Computed values

RhCd2 (P4/mmm) by PBE -> energy of formation -0.16 eV per atom
SrGa7 (P4/mmm, no. 123) by r²SCAN -> energy of formation -0.09 eV per atom
Na2LiTeF (P4/mmm, no. 123) by HSE06+D3 -> energy of formation -1.84 eV per atom
Sr3Au2Te2 (R-3m, no. 166) by PBE -> energy of formation -1.30 eV per atom
SrCu4Sn2 (I4/mcm, no. 140) by r²SCAN -> energy of formation -0.23 eV per atom
AgSb2Se3Cl (C2/m, no. 12) by r²SCAN+rVV10 -> energy of formation -0.38 eV per atom
PdPtCuBe (P4/nmm, no. 129) by r²SCAN -> energy of formation -0.46 eV per atom
Sc2MgGaC (P4/mmm) by r²SCAN -> energy of formation -0.50 eV per atom
Zr4PSBr4 (Pm, no. 6) by vdW-DF3-opt2 -> energy of formation -1.46 eV per atom
LuPdCd (P-62m) by r²SCAN -> energy of formation -0.69 eV per atom
Rb2TiP2 (Ibam, no. 72) by r²SCAN -> energy of formation -0.82 eV per atom
KTa2S4 (Pmm2, no. 25) by r²SCAN+rVV10 -> energy of formation -1.40 eV per atom
Pb3I2Cl4 (R-3m) by r²SCAN+rVV10 -> energy of formation -1.18 eV per atom
NaPdN (P4/mmm, no. 123) by r²SCAN+rVV10 -> energy of formation 0.17 eV per atom
LuNi2B (P6222) by r²SCAN -> energy of formation -0.55 eV per atom
Li2ZnBr4 (Pmn21, no. 31) by r²SCAN+rVV10 -> energy of formation -1.41 eV per atom